First-principles data

The band of the umbrella of SiH3 bonded to Ge (2 modes per cell) at the reacting site after the step Si2H6(g) → SiH3* + SiH3* (at the two atoms of one dimer (bare Ge and bare Ge)) on otherwise H-terminated Si(001)-2×1 (2.4 nm² per periodic cell) was studied in rev-vdW-DF2 (remark: not checked against measurements; the product may have lower forms), where its per-cell infrared absorption intensity for light polarized normal to the surface equals 220 km/mol. The band of the Si-O stretch of OH bonded to Si (mixed with the motion of the slab's own bonds; the higher in wavenumber of 2 such; one mode per cell) at the reacting site after the step Hf-O-H* + ZrCl4 → Hf-O-ZrCl3* + HCl (earlier: HfCl4 binds at O-H and loses Cl as HCl, then H2O replaces the grafted group's Cl with OH, releasing HCl (three times)) on Q³ α-cristobalite SiO2(101) surface (4.9 SiOH nm⁻²) (1.6 nm² per periodic cell) was studied in PBEsol (remark: not checked against measurements; the product may have lower forms; rough, from few k-points), where its infrared band strength per cell, summed over the two in-plane axes equals 23 km/mol.